[DFT (LDA)] Sn2Se3 (space group #166): N(E) within ~0.4 eV of E_F = 0.444 states/eV per atom
[DFT (LDA)] Ti6CoCu5 (space group #12), (001) surface, thickness t = 12.6 Å: N(E) within ~0.2 eV of E_F = 1.400 states/eV per atom, near-E_F spin polarization = 0.14 %, maximum atom-resolved spin moment = 0.021 μ_B
[DFT-HSE06] rock-salt CdSe, substitutional Sr on the Cd site, 1 of 16 replaced: theoretical largest eigenvalue gap in the neighborhood of the Fermi level = 0.309 eV, theoretical energy gap between occupied and unoccupied states = 0.309 eV [experiment: undoped CdSe (phase not stated): band gap 1.67 eV (300 K, direct; zincblende and wurtzite not distinguished)]
[OFR2] CoCuAl (space group #11), neutral Cu-on-Co antisite, supercell of 24 atoms: N(E) within ~0.4 eV of E_F = 0.596 states/eV per atom, near-E_F spin polarization = -48.77 %, net μ_spin per cell = 10.34 μ_B, maximum atom-resolved spin moment = 1.592 μ_B
[DFT-r2SCAN] Pd5Sn (space group R32), neutral Sn-on-Pd antisite (next to 10 Pd and 2 Sn), 24-atom cell: average nearest-neighbor outward relaxation at the defect site = 0.015 Å, maximum atomic displacement in the host lattice = 0.207 Å
[rMS-RPBEl] ScIrRh6 (space group Fm-3m): N(E) within ~0.4 eV of E_F = 0.860 states/eV per atom
[DFT (LDA)] Pd4Ag5 (space group #139), (001) surface, thickness t = 6.0 Å (remark: doubtful): N(E) within ~0.2 eV of E_F = 0.575 states/eV per atom
[EAM (force field)] TiPd4Al3 (space group #166): lowest q = 0 optical phonon frequency ν_opt (minus sign if imaginary) = 62.69 cm⁻¹
[DFT-r2SCAN] Hf2Zr3C5 (space group #12), substitutional B on the C site (next to 4 Hf and 2 Zr), 1 of 15 replaced: length of lattice vector a = 11.01 Å, unit-cell parameter b = 3.318 Å, cell length c = 8.132 Å, mean dopant–neighbour distance over the 6 closest atoms = 2.383 Å, lattice volume change on a per-atom basis = 0.678 %
[DFT-HSE06] Mn2AuN (space group #166), (11-20) surface, thickness t = 8.6 Å: total magnetic moment per atom = 1.85 μB/atom
[DFT-r2SCAN] V2CS (space group #194), substitutional Mg on the vanadium site, 1 of 16 replaced: N(E) within ~0.4 eV of E_F = 0.612 states/eV per atom
[rMS-RPBEl] Mg2IrZn2 (space group #15), (001) surface, thickness t = 13.2 Å (remark: doubtful: it includes the strain energy of another functional's geometry): specific surface energy = 1.19 J m-2